First-principles data

Compound & Symmetry & Theory & Remark & Result \\
\hline
cubic C(100) covered by hexagonal NbN(10-10) & - & r2SCAN+rVV10 & - & shortest interfacial contact distance 1.47 angstrom \\
Ar(111)/Ca3AsN(100) heterojunction & - & r2SCAN+rVV10 with HSE06 band edges & - & valence band discontinuity ΔEv (positive if higher in Ar) -9.19 eV; conduction band discontinuity ΔEc (positive if higher in Ar) -0.410 eV \\
CdCl2(0001)/tetragonal PbTiO3(100) heterojunction & - & r2SCAN+rVV10 with HSE06 band edges & - & valence band discontinuity ΔEv (positive if higher in CdCl2) -2.83 eV; conduction band discontinuity ΔEc (positive if higher in CdCl2) -0.829 eV \\
Lu1 Nb2 O8 Rb3 & P-3m1 & DFT (r2SCAN) & - & density ρ 4.82 g/cc; decomposition energy ΔEd (compound minus competing phases) -3 meV/atom; crystal binding energy relative to isolated atoms 5.84 eV atom⁻¹ \\
Ba3Ir on amorphous Al2O3 & - & DFT (r2SCAN) & a learned potential made the glass; this method failed a lab check: effective work function on HfO₂ & effective work function (EWF) 3.28 eV \\
CuBS2(101) covered by CaMoO4(001) & - & r2SCAN+rVV10 & - & interface separation energy 0.601 J m⁻²; shortest interfacial contact distance 1.94 angstrom; potential step due to the interface dipole -0.359 eV \\
HfS3(001) covered by In(110) & - & r2SCAN+rVV10 & - & shortest interfacial contact distance 2.63 angstrom; potential step due to the interface dipole -0.915 eV \\
Ta2Ni(101)/CaS(100) interface & - & r2SCAN+rVV10 with HSE06 band edges & this method failed a lab check: a barrier's change between two metals on one substrate & electron injection barrier 0.421 eV; hole injection barrier 2.97 eV \\
MgTiO3(0001) covered by Pt(111), lattice match 3 & - & r2SCAN+rVV10 & this method failed a lab check: work of separation & interface separation energy 0.943 J m⁻² \\
La3S4Br & Pnma & r2SCAN+rVV10 & - & formation enthalpy -2.5 eV atom⁻¹ \\
NaF(100)/CaCl2(010) heterojunction, lattice match 2 & - & r2SCAN+rVV10 with HSE06 band edges & - & valence band discontinuity ΔEv (positive if higher in NaF) -1.81 eV; conduction band discontinuity ΔEc (positive if higher in NaF) -0.0168 eV \\
V/InAs(110) interface & - & DFT (r2SCAN) & - & interfacial energy γ 0.182 J m⁻² \\